First-principles data

* RuNiCuAl3 in P4mm: HSEsol volume 13 Å³ per atom
* intermetallic Au3Ag2In in #187, +0.75% shear strain between [11-20] and [0001]: DFT-r2SCAN mean distance to the nearest neighbour 2.889 Å, shortest distance from In to its first shell of neighbours 2.969 Å, longest distance from In to its first shell of neighbours 3.003 Å